First-principles data

ordered Sn0.5Ge0.5S0.5Se0.5 in #160 by r2SCAN (remark: doubtful: it relaxed to a cell whose proportions differ from the given one's by over 8%) => V/N 24.6 Å^3/atom
C1 Ge7 in #8 by GFN1-xTB (tight binding) => V/N 21.3 Å^3/atom
ordered Mg0.375Zn0.625O in #8 by vdW-DF2 => calculated lowest direct band-gap energy E_dir 1.770 eV
ordered Hf0.5Zr0.5O2 in #12, on the lattice of HfTiO4 by PBEsol (remark: without LO-TO splitting) => highest-frequency Γ mode without LO–TO splitting 908 cm⁻¹